IrPd12Au3Sb16 [P-3m1] was studied in DFT-r2SCAN, where its net magnetization equals 0.00 μB/atom.
Sr2Hf3Zn7 [P-3m1] was studied in r²SCAN+rVV10, where its volume equals 22.3 Å^3/atom.
Within DFT-r2SCAN, the (001) surface plane of La3GeSe2 [Immm] is found to have a work function of 2.42 eV.
Within DFT-r2SCAN, a neutral N vacancy in Be9Sc2N8 [P63/mmc] (N-rich chemical potentials) is found to have a ΔEf of 4.14 eV.
Within DFT-HSE06, LiGdGe30Te24Se8 [Cm] is found to have a calculated bandgap energy of 0.52 eV.
Within DFT-HSE06, CaGeSCl [P-3m1] is found to have a calculated bandgap energy of 0.70 eV.
Ni3IrO4 [Pm-3m] was studied in DFT-r2SCAN, where its bulk modulus B0 equals 216 GPa.
Within r²SCANh, MgMnFeH6 [F-43m] is found to have a volume of 7.1 Å^3/atom.
The (131) surface plane of Nd2Ir2O7 (neodymium iridate) [Cmc21] was studied in DFT-r2SCAN (remark: perhaps lowered by a distortion), where its surface formation energy equals 0.94 J/m^2.
Within DFT-r2SCAN, Ru3PtAl4 [Pmmm] is found to have a net magnetization of 0.00 μB/atom.
Within r²SCAN+rVV10, KTh2O2 [I4/mmm] is found to have a bulk modulus B0 of 24 GPa.
Within a search for surface states (r²SCAN), BeSi4O9 [P-1] (face: (0 0 1), atoms: as cut) is found to have a calculated portion of the bandgap spanned by surface states of 2.91 eV, a calculated extension of filled surface states into the gap from the valence band edge of 0.00 eV and a calculated in-gap extent of unoccupied surface states below the bulk CBM of 2.91 eV.